At the GGA-PBEsol level, ZnFe$_6$Si (#166) shows a net moment of 1.43 μB/atom.
According to DFT-LDA, ordered Ca$_4$Mg$_{2.5}$Zn$_{0.5}$ (#65) (at a pressure of 2 GPa) has a density of states within about 0.4 eV of the Fermi level of 0.788 states/eV per atom.
At the r2SCAN meta-GGA level, Ga$_6$NiCa (#123) (remark: without LO-TO splitting) shows a top optical phonon of 262 cm-1.
At the GGA-PBEsol level, InPt$_4$La$_2$Si$_3$ (#115) ((001) biaxial strain, ε = +1%) shows a density of states within about 0.2 eV of the Fermi level of 0.506 states/eV per atom, an energy relative to the unstrained cell of 1.877 meV/atom and a mean in-plane stress, positive in tension of 1.492 GPa.